Computed values

V2In [I4/mmm] | r²SCAN | 300 K lattice-scattering resistivity in the basal plane: 11.75 μΩ·cm | ρ_ph(300 K) along c: 77.55 μΩ·cm | electron-phonon coupling constant λ: 0.270 | electron mean free path λ (300 K): 7.525 nm